Calculated properties

At the r2SCAN-L level, LiZrCoSi (F-43m) shows a volume of 13.2 Å3/atom.
At the PBEsol level, Zr2FeSi2 (C2/m) (uniaxially strained by -0.5% along [001]) shows a volume of 15.7 Å3/atom.
At the SCAN level, Sn5C3Ge2 (P3m1) (remark: doubtful: it includes the strain energy of another functional's geometry) shows an E_form of 0.76 eV per atom.
According to BEEF-vdW, La2RhIn4Ge2 (I4/mmm) (remark: doubtful: it includes the strain energy of another functional's geometry) has an E_form of -0.52 eV per atom.
According to AM05, HfZrPt2Pd4 (P4/mmm) (remark: doubtful: the average over energy may be far from the value at the Fermi level itself, and can even change the other way) has an electronic density of states near the Fermi level (within about 0.2 eV) of 0.288 states/eV per atom.
According to r2SCANh, NiAs-type baria has a volume of 20.4 Å3/atom.
At the r2SCAN+rVV10 level, Sn2GeSSe5 (P3m1) shows a G_VRH of 19.45 GPa, a Young's modulus E in the Hill approximation of 49.05 GPa, an elastic tensor component C11 of 113.5 GPa, an elastic tensor component C12 of 38.16 GPa and an elastic tensor component C13 of 13.18 GPa.
According to r2SCAN, HfSn3S7Se (R3m) has a computed minimum vertical band gap of 1.047 eV.